Simulation summary

r²SCAN+rVV10 gives (ethylcyclopentadienyl)(pyrrolyl)ruthenium adsorbed on a full inhibitor layer of acetic acid (bound by AcOH + OH* → C2H3O2* + H2O; 3.4 per nm²), less one molecule per cell, on amorphous SiO2 with 4.1 OH per nm² (1.45 nm² cell) (remark: one patch of a glass that a learned potential made; the slab has a lower form) a d_min(N_molecule–H_surface) of 1.63 Å, an elevation of the precursor's Ru above the highest non-hydrogen atom of the undisturbed layer of 0.3 Å and a sum of the Bader net atomic charges over the adsorbed molecule of 0.08 e.